HfTi2Nb3N6 in Pmm2
functional: DFT (PBE)
density of states N(E) averaged over approximately EF ± 0.4 eV: 0.410 states/eV per atom

ScTaGa2As2 in F222, (110) surface, 6.6 Å film
functional: revPBE
density of states N(E) averaged over approximately EF ± 0.2 eV: 0.360 states/eV per atom